{"formula": "an N dangling bond (backed by two Si and one Ga) near the interface of Si3N4 on the polar faces of Al0.25Ga0.75N", "case": "1.4 Å into the amorphous Si3N4 from interface 1, the metal face, (0001), of Al0.25Ga0.75N against Si3N4", "xc": "HSE06", "remark": "one site in one model; the carrier is trapped on other atoms nearby; this method missed its lab check", "thermodynamic charge transition level ε(0/-1) referenced to the Al₀.₂₅Ga₀.₇₅N valence band maximum [eV]": 1.43}